First-principles data

We ran transition-state theory on rev-vdW-DF2//r²SCAN+rVV10 (no better than guessing on published processes) on the initial uptake of bis(ethylcyclopentadienyl)ruthenium after the inhibitor butylphosphonic acid (100 Pa; a full layer wherever it stays) on clean Mo(110) vs. methylated amorphous SiO₂ as a proxy for SiOCH, with Si-CH₃ and OH densities of 2.8 and 1.4 nm⁻² (P_prec = 10 Pa) (remark: this method missed its lab check on sticking probabilities; first steps on ideal surfaces, not a film's selectivity; one patch of a glass that a learned potential made; the slab may have a lower form; this approach missed its lab check on selectivity; uptake on Mo(110) may be too low) and found that its log10[uptake rate on Mo(110) / uptake rate on SiOCH] at 150 °C is -76.6 and its log10[uptake rate on Mo(110) / uptake rate on SiOCH] at 250 °C is -62.2.